SnSi5Ge6 (space group Pm) / HSE06@PBE / calculated lowest direct band-gap energy E_dir 0.855 eV